{"compound": "LaPdCu4", "space_group": "#187", "method": "r2SCAN", "NN Cu–Cu separation [Å]": 2.53, "NN Pd–Cu separation [Å]": 2.59, "NN La–Pd separation [Å]": 2.99}
{"compound": "Sr2AgSn", "space_group": "#225", "method": "r2SCAN", "density of electronic states at εF [per eV per atom]": 0.61}
{"compound": "Ni2HfSnO6", "space_group": "#146", "method": "r2SCAN+U shifted to the HSE06 gap", "no(589 nm)": 2.08, "nc(589 nm)": 2.05}
{"compound": "Hf8C4N", "space_group": "R-3m", "method": "r2SCAN", "Im ε_inter at ħω = 0.5 eV": 62, "Im ε_inter at ħω = 0.75 eV": 49, "Im ε_inter at ħω = 1 eV": 29, "Im ε_inter at ħω = 1.25 eV": 19, "Im ε_inter at ħω = 1.5 eV": 16, "Im ε_inter at ħω = 2 eV": 15}
{"compound": "C2H9N4O4P", "space_group": "#9", "method": "r2SCAN+rVV10 shifted to the HSE06 gap", "zero-frequency electronic refractive index": 1.61, "high-frequency dielectric constant": 2.60, "refractive index at 589 nm": 1.63, "long-wavelength refractive-index anisotropy": 0.161, "birefringence value (Δn) at λ = 589 nm": 0.172, "Abbe number Vd": 49}
{"compound": "CeNiNpO6", "space_group": "#163", "method": "r2SCAN+U", "E_hull [meV per atom]": 54, "crystal density [g/cm3]": 7.32}
{"compound": "ScCrI6", "space_group": "#162", "method": "r2SCAN+U+rVV10", "effective mass of conduction electrons within the a–b plane [m₀]": 9.7, "effective electron mass in the c direction [m₀]": 7.8}
{"compound": "BaAlSn3", "space_group": "#63", "method": "r2SCAN", "number of 5p electrons per barium atom in filled states": 6.0, "EF-referenced center of mass of the occupied Ba 5p partial DOS [eV]": -14.39, "number of 3p electrons per aluminum atom in filled states": 2.3, "EF-referenced center of mass of the occupied Al 3p partial DOS [eV]": -3.75, "number of 5s electrons per tin atom in filled states": 1.5, "EF-referenced center of mass of the occupied Sn 5s partial DOS [eV]": -7.23}
{"compound": "HfCo2SiC", "space_group": "#63", "method": "r2SCAN", "magnetic moment [μB per atom]": 0.0}
{"compound": "Ga2Al2GeO8", "space_group": "#12", "method": "r2SCAN", "elastic constant C46 [GPa]": -10.4}
{"compound": "Rb2Pa(PO4)2", "space_group": "P-3", "method": "r2SCAN", "size of the spin moment per protactinium atom with spin-orbit interaction included [μ_B]": 0.76, "spin contribution to the total magnetic moment with SOC [μB per formula unit]": 0.94}
{"compound": "LaZnSi", "space_group": "Pmmm", "method": "r2SCAN", "number of 3p electrons per silicon atom in filled states": 3.3, "EF-referenced center of mass of the occupied Si 3p partial DOS [eV]": -2.65}
{"compound": "Sr3Au4Si4", "space_group": "#71", "method": "r2SCAN", "PDOS(EF) of strontium 4d orbitals per eV per atom of Sr": 0.47, "PDOS(EF) of gold 5d orbitals per eV per atom of Au": 0.12, "PDOS(EF) of silicon 3p orbitals per eV per atom of Si": 0.53}
{"compound": "AgScSnTe3", "space_group": "Cmcm", "method": "r2SCAN+rVV10", "conduction-band effective mass [m₀]": 0.34}
{"compound": "Ba2Cu3AgSb4", "space_group": "P-4m2", "method": "r2SCAN+rVV10", "mean atoms-in-molecules (AIM) charge on Ba [e]": 1.27, "mean atoms-in-molecules (AIM) charge on Cu [e]": -0.10, "mean atoms-in-molecules (AIM) charge on Ag [e]": -0.22, "mean atoms-in-molecules (AIM) charge on Sb [e]": -0.51}
{"compound": "K3Fe2Cl9", "space_group": "#164", "method": "r2SCAN+U+rVV10", "band gap pressure coefficient [meV/GPa]": -7.4, "calculated band-gap deformation potential dE_g/d ln V [eV]": 0.19, "calculated logarithmic volume derivative of the minimum direct bandgap [eV]": 0.65, "relative change in magnetic moment per unit volumetric strain, (dM/M)/(dV/V)": 0.06, "K [GPa]": 26.4}